With MACE-MPA-0 (machine-learned potential), we obtain for BiNi2GaO6 [No. 146] ((11-20) biaxial strain, ε = -2.4%) a strain energy of 12.05 meV/atom and a mean in-plane stress (negative in compression) of -7.316 GPa.

Calculations on Sr2Pd4As3Pb [No. 115] ((110) biaxial strain, ε = -0.75%) with MACE-MPA-0 (machine-learned potential) yield a strain energy of 0.691 meV/atom and a mean in-plane stress (negative in compression) of -0.682 GPa.